{"compound": "V2W", "space_group": "P63/mmc", "method": "MACE-MPA-0 (machine-learned potential)", "lowest optical phonon at the zone centre (negative if imaginary) [cm⁻¹]": 67.62}
{"compound": "Ti2MoFe", "space_group": "P4/mmm, no. 123", "method": "GGA-PBEsol", "lowest optical phonon at the zone centre (negative if imaginary) [cm⁻¹]": 161.4}
{"compound": "LaYCu2O4", "space_group": "P-3m1, no. 164", "method": "MACE-MPA-0 (machine-learned potential)", "lowest optical phonon at the zone centre (negative if imaginary) [cm⁻¹]": 46.66}
{"compound": "Co3Ni", "space_group": "Pmmn, no. 59", "method": "MEAM (force field)", "lowest optical phonon at the zone centre (negative if imaginary) [cm⁻¹]": 156.4}
{"compound": "ordered AlP0.4Sb0.6", "space_group": "R3m, no. 160", "method": "PET-OMat-S+D3(BJ) (machine-learned potential)", "lowest optical phonon at the zone centre (negative if imaginary) [cm⁻¹]": 36.59}
{"compound": "Na2BaSiSe4", "space_group": "I-42m", "method": "PET-OMat-S+D3(BJ) (machine-learned potential)", "lowest optical phonon at the zone centre (negative if imaginary) [cm⁻¹]": 58.05}
{"compound": "YZn2Ga", "space_group": "P63/mmc, no. 194", "method": "GGA-PBEsol", "lowest optical phonon at the zone centre (negative if imaginary) [cm⁻¹]": 85.05}
{"compound": "Cd3HgSeTe3", "space_group": "Cm, no. 8", "method": "Stillinger-Weber (force field)", "lowest optical phonon at the zone centre (negative if imaginary) [cm⁻¹]": 51.57}